DFT results

Within r2SCAN+rVV10, Na$_2$Sr$_3$LaCuZn$_4$Si$_5$ in R3m is found to have a formation energy of -0.4 eV per atom.
CuSbF$_6$ in Fm-3m was studied in DFT (r2SCAN), where its formation energy equals -2.2 eV per atom.
Within DFT (r2SCAN), Mn$_4$Ir$_7$Si$_6$ in Im-3m is found to have a formation energy of -0.6 eV per atom.
Within DFT (r2SCAN), CsNO2 in P3121 is found to have a formation energy of -1.0 eV per atom. When CsNO2 (Pm-3m) is measured, the formation enthalpy is -85 kcal/mol (298 K).
Within r2SCAN+rVV10, NaCaSbTe$_3$ in Cm is found to have a formation energy of -1.0 eV per atom.
TlTi$_8$Sn$_7$F$_{48}$ in P4/mmm was studied in DFT (r2SCAN), where its formation energy equals -3.1 eV per atom.
Within DFT (r2SCAN), Ti6Sn2C in Fm-3m is found to have a formation energy of -0.5 eV per atom.
Ca$_{10}$In$_2$O$_{13}$ in P-1 was studied in r2SCANh, where its formation energy equals -2.9 eV per atom.
NiPd5 in P4/nmm was studied in DFT (r2SCAN), where its formation energy equals 0.0 eV per atom.
Sr$_{23}$HgSi$_8$O$_{40}$ in P4 was studied in DFT (r2SCAN), where its formation energy equals -3.1 eV per atom.
TiTaMo in I4mm was studied in DFT (r2SCAN), where its formation energy equals -0.1 eV per atom.
Within DFT (r2SCAN), K$_2$Zn$_3$H$_8$ in Pc is found to have a formation energy of -0.2 eV per atom.
Within DFT (r2SCAN), BiAsO4 in I41/a is found to have a formation energy of -1.4 eV per atom. When BiAsO4 (phase not stated) is measured, the formation enthalpy is -795.21 kJ/mol (298.15 K).
Within r2SCAN+rVV10, KNa$_2$Sb in Fm-3m is found to have a formation energy of -0.6 eV per atom.
Within r2SCAN+D4, chair graphane (CH) is found to have a formation energy of -0.1 eV per atom.
Within DFT (r2SCAN), BaThW4Si4C2 in P4/mmm is found to have a formation energy of -0.3 eV per atom.